Zr(NMe2)4 adsorbed on hydroxylated bixbyite Y2O3(111), with 3.1 bridging OH per nm², associative (non-dissociative) adsorption at 0.52 nm⁻² / ωB97M-V//r2SCAN+rVV10 (remark: not checked against measurements) / ΔE$_{ads}$ (negative means binding): -2.70 eV
subsurface interstitial H under the Ir(100) surface, 1.7 H atoms/nm², most stable site 2.15 to 4.3 Å deep / RPBE on rescaled rev-vdW-DF2 geometries (remark: the same calculation in rev-vdW-DF2 missed its lab check on pure metals; the real surface reconstructs, unlike this one; reference state: not fully relaxed) / energy with respect to surface-adsorbed H: 1.54 eV
substitutional F on the O site in amorphous In-Zn-O (In:Zn = 1:3), O site originally coordinated by two Zn at 1.99 and 2.02 Å and two In at 2.13 and 2.30 Å / r2SCAN meta-GGA (remark: a learned potential made the glass; not checked against measurements; one site in one model; in a larger cell the conduction band may take its electrons) / (−1/+1) CTL below the CBM: -0.98 eV
solution-phase Si-Si bond oxidation of Si(SiH$_3$)$_2$(OH)-SiH$_3$ (Si cluster model, oxidizer: H$_2$O$_2$, solvent: water), stepwise oxidative pathway, 1 M etchant, 3 added explicit waters / r2SCAN-D4/SMD//B3LYP-D4 (remark: this method missed its lab check; the change with temperature is unreliable) / log10 of the per-bond transition state theory rate in s⁻¹ at 80 °C in 1 M etchant: 1.3
InGaZnO$_4$ in the amorphous phase, Zn atom (neighbours O at 1.97, 2.00 and 2.01 Å; H at 1.72 Å; nearest metal Zn at 2.77 Å; 1.72 Å from the defect) at interstitial H (charge -1; as H on metal; nearest metals Zn at 1.7 Å, Zn at 1.8 Å, Ga at 3.0 Å, Ga at 3.0 Å and Zn at 3.2 Å) / LAK on r2SCAN geometries (remark: such values missed their lab check; a learned potential made the glass; usually not the lowest form at this charge) / ⁶⁷Zn NQCC (C_Q): 32.1 MHz / quadrupolar asymmetry parameter η$_Q$: 0.35
amorphous SiBCN with 8 at.% H (Si$_{28}$B$_{24}$N$_{54}$C$_8$H$_{10}$ model), reaction B-C + NH3 → B-NH2 + H-C of one molecule with one B-C bond, at one 1.62 Å bond taken as typical, where the attacked boron bonds to 2 N and 1 C and the departing carbon to 3 B and 1 Si, making angles of 104°, 113° and 133° with the bond / transition-state theory on r2SCAN+rVV10 (remark: not checked against measurements; the glass is a bond-switching model; other bonds change too; this glass's gap and easiest reactions may be those of defects; may be several orders of magnitude too high; includes the molecule's move from another atom, where it may react more easily; no tunnelling or back reaction) / common logarithm of the rate constant in s⁻¹ at T = 25 °C, given a molecule neighboring the bond: -34.1
H interstitial near the amorphous Al$_2$O$_3$/amorphous In$_3$GaZn$_2$O$_8$ interface, d = 0.2 Å from interface 2 into a-Al$_2$O$_3$, bonding: 1 O (q = +1), 1 Ga (q = -1), E$_F$ = VBM of a-In$_3$GaZn$_2$O$_8$, reference: molecular H$_2$ / r2SCAN meta-GGA (remark: one site in one model; not checked against measurements) / formation energy (q = -1): 2.94 eV
gas-phase reaction Al(CH3CH(CH2)CH3)2(iPr-amd) → Al(CH3CH(CH3)NC(CH3)NCHCH3)(CH3CH(CH2)CH3)2 + CH3, iPr-amd: N,N'-diisopropylacetamidinate / PBE0-D3(BJ) (remark: not checked against measurements) / reaction enthalpy at 298 K: 307.3 kJ/mol / ΔS$_{reaction}$ (T = 298 K, P = 1 bar): 186 J/(mol K)
the reaction Al(CH3CH(CH2)CH3)2(Cp)* → Al(CH3CH(CH2)CH3)2* + (Cp)* on Al/Sc-terminated Al3Sc(111) / harmonic transition-state theory on optB88-vdW//rev-vdW-DF2 (remark: the same calculation in rev-vdW-DF2 missed its lab check on barriers) / log10 of the forward rate constant in s⁻¹ at 200 °C: 12.3 / log10 of the forward rate constant in s⁻¹ at 300 °C: 12.4 / log10 of the forward rate constant in s⁻¹ at 400 °C: 12.5 / 300 °C reverse rate constant per site at unit coverages, log10(k/s⁻¹): 2.1 / log₁₀ of the surface reaction probability per collision from the gas phase at 300 °C: 0.0
the gas-phase dissociative ionization e⁻ + GeH2(iPr) → GeH(iPr) + H⁺ + 2 e⁻ / ωB97M-V//ωB97X-D3(BJ) (remark: not checked against measurements) / thermodynamic threshold energy at 0 K: 15.79 eV
Ru(0001) slab with an ordered (2×2) overlayer of O adatoms in threefold hcp positions (¼ monolayer), C atom (in CH3Al; bonded to 3 H and Al) of reacted AlHMe2 (split into CH4Al (on O and Ru) and CH3 (on Ru)), coverage 0.99 × 10¹⁴ cm⁻² / RPBE ΔSCF on r2SCAN+rVV10 geometries (remark: its lab check passed, but had no case like this; other products may be lower; the hole is probably overscreened in this small cell) / BE(C 1s) relative to the Fermi edge with single-line experimental calibration: 283.85 eV
the aqueous reaction HF + Ta(O)(OH)2(OTa(O)(OH)2) → Ta(O)F(OH)2 + Ta(O)(OH)3, undissociated molecules at 1 mol/L in pure water, no explicit solvent / ωB97M-V/SMD//B3LYP-D4 (remark: checked against only a few measurements; the continuum hydrates HF too weakly) / G(products) − G(reactants) at 25 °C: -27.2 kJ/mol / E$_{el}$(products) − E$_{el}$(reactants): -15.5 kJ/mol